Calculated properties

Mg diffusion along the coincidence interface of Cu(001) with TiN(001), near-coincidence 13:9 cell, rotated through 33.7°, TiN layer under 1.5% and 1.5% in-plane strain | PBEsol (remark: the same calculation in r2SCAN missed its lab check; an idealized interface) | segregation energy relative to the most stable site in bulk Cu (negative = favourable): -0.71 eV
InGaZnO4 in P2/m, W on In's site, Ga and Zn ordered in rows, charge +2, spin 1/2, on the In site with 6 O at a mean 2.19 Å, about Ci symmetry, nucleus: O with 1 Ga at 1.97 Å and 3 In at 2.17 to 2.27 Å, 3.95 Å from the atom with the most spin, mean of 2 alike | PBEsol on HSE06 geometries (remark: sensitive to the k-mesh) | isotropic ¹⁷O hyperfine constant A_iso: -16.5 MHz | ¹⁷O anisotropic HFCC A_aniso (A∥ = A_iso + 2A_aniso): -1.66 MHz | oxygen-17 quadrupole coupling constant (QCC): -1.59 MHz | N↑ − N↓ in the atom's Voronoi cell: 0.011 electrons
4H-SiC in P63mc, Al_Si–Mg_Si center, most favourable atomic arrangement for each defect charge | HSE06 (remark: the pair may not be bound; not checked against measurements) | E_f(strained) − E_f(unstrained) for q = -2 at EF = E_VBM, hydrostatic ΔV/V0 = -1.5%: 254 meV | E_f(strained) − E_f(unstrained) for q = -2 at EF = E_VBM, hydrostatic ΔV/V0 = +1.5%: -253 meV | change in defect formation energy at -2% biaxial strain in the (001) plane for charge state -2, with the Fermi level at the VBM: 457 meV | change in defect formation energy at +2% biaxial strain in the (001) plane for charge state -2, with the Fermi level at the VBM: -856 meV | strain-induced shift in formation energy for the lowest-energy defect orientation, uniaxial stress along [100], -1% strain, q = -2, EF = E_VBM: -28 meV | strain-induced shift in formation energy for the lowest-energy defect orientation, uniaxial stress along [100], +1% strain, q = -2, EF = E_VBM: -229 meV
HCOO on Ru(10-15) at an initial Cp coverage of 1.8 nm⁻², in-plane cell area 1.69 nm² | rev-vdW-DF2 (remark: this method missed its lab check on clean surfaces) | formation energy E_f with respect to gaseous H2O, CH4 and H2: -0.11 eV
unpassivated (10-10) face of wurtzite ZnO, ordered monolayer of the amine C18H39N (R-NH2 → RNH2*, R = octadecyl), 3-molecule cell, 4.47 molecules/nm² | r²SCAN+rVV10 on rev-vdW-DF2 geometries (remark: not checked against measurements) | SAM formation energy per molecule vs the unfunctionalized surface and gas-phase precursor (negative if exothermic): -2.89 eV
SiH3SiHSiH3 adsorbed on Si-terminated MnP-type RhSi(011) (axes b < a < c) precovered with 12.6 Si per nm², 1.58 nm² cell | rev-vdW-DF2 (remark: the search may have missed a lower arrangement of the layer) | sum of net atomic Bader charges over the adsorbate: 0.05 e | work function shift upon adsorption: -0.09 eV | highest unscaled harmonic adsorbate frequency ω_max: 2162 cm-1
amorphous indium-zinc oxide (2:1 In:Zn), O atom (bonded to 2 In and 1 Zn; 3.56 Å from the defect) at an O vacancy with one H 4.4 Å away (charge -1; as H on metal; the missing O was bonded to 2 In and 2 Zn; the metals nearest to the vacant site are In at 1.8 Å, In at 2.0 Å, Zn at 2.2 Å, Zn at 3.2 Å and In at 3.5 Å) | r2SCAN (remark: such values missed their lab check; a learned potential made the glass; the structure isn't a minimum in HSE06; it may ionize in a larger cell; metals trap two of the electrons, and in HSE06 such forms are almost never as stable as charge +1) | ¹⁷O QCC (C_Q): 4.95 MHz | ηQ: 0.32
otherwise H-passivated Si(110) surface, reaction GeCl3* + H* → GeCl2* + HCl(g) (elimination from an adsorbed fragment; the group's Cl leaves with the other site's H, and its Ge atom bonds to that site) at two bonded surface atoms (Ge-GeCl3 and Ge-H), in-plane supercell area of 1.25 nm² | transition-state theory on HSE06-D3(BJ)//r²SCAN+rVV10 with a ωB97M-V cluster correction (remark: not checked against measurements; the saddle may be that of another motion) | log_10 of the elementary rate constant k in s⁻¹ for passage over the barrier at T = 400 °C: -1.8 | log_10 of the elementary rate constant k in s⁻¹ for passage over the barrier at T = 600 °C: 2.0 | log_10 of the elementary rate constant k in s⁻¹ for passage over the barrier at T = 800 °C: 4.4 | log_10 of the elementary rate constant k in s⁻¹ for passage over the barrier at T = 1000 °C: 6.0